{"formula": "S on N's site with added H near the interface of SiO2 on the polar faces of GaN", "case": "depth 3.9 Å in the GaN, Ga-polar (0001) face against SiO2, interface 1", "xc": "r2SCAN", "remark": "one site in one model; a metastable level in HSE06; the same calculation in HSE06 missed its lab check", "ε(+1/0) − E_VBM, GaN [eV]": 1.42}
{"formula": "C_Ga defect near the interface of Si3N4 with the polar faces of GaN", "case": "depth 5.7 Å in the GaN, Ga-polar (0001) face against Si3N4, interface 1", "xc": "TASK", "remark": "one site in one model; the same calculation in HSE06 missed its lab check", "ε(+1/0) − E_VBM, GaN [eV]": 2.71}
{"formula": "O on N's site with added H near the interface of pseudomorphic Al0.25Ga0.75N on GaN(0001)", "case": "3.4 Å into the Al0.25Ga0.75N from interface 1, the Ga face, (0001), of GaN against Al0.25Ga0.75N", "xc": "HISS", "remark": "one site in one model; a metastable level in HSE06; its depth differs with its charge; the same calculation in HSE06 missed its lab check", "ε(+2/+1) − E_VBM, GaN [eV]": 3.81}
{"formula": "(V_O + 2H) defect near the interface of Al2O3 with the GaN(0001) substrate", "case": "amorphous Al2O3 on GaN(0001) (Ga face), interface no. 1, 4.8 Å from the interface into the Al2O3", "xc": "HSE06", "remark": "one site in one model; the passivant doesn't stay bonded at the defect; a nearby site is lower; a lower state of another sort isn't counted; this method missed its lab check", "ε(+4/+2) − E_VBM, GaN [eV]": 0.71}
{"formula": "N on O's site near the interface of Al2SiO5 on GaN(0001)", "case": "0.8 Å into the amorphous Al2SiO5 from interface 1, the Ga face, (0001), of GaN against Al2SiO5, at a site bonded to 2 Al + 1 Ga", "xc": "HISS", "remark": "one site in one model; not converged with the cell's size; the same calculation in HSE06 missed its lab check", "ε(+2/0) − E_VBM, GaN [eV]": 1.57}
{"formula": "O-vacancy defect near the interface between HfO2 and GaN(0001)", "case": "interface 2, GaN (000-1) (N face)/amorphous HfO2, d = 2.1 Å into the HfO2, site bonded to 3 Hf atoms", "xc": "TASK", "remark": "one site in one model; the same calculation in HSE06 missed its lab check", "ε(+1/0) − E_VBM, GaN [eV]": 2.65}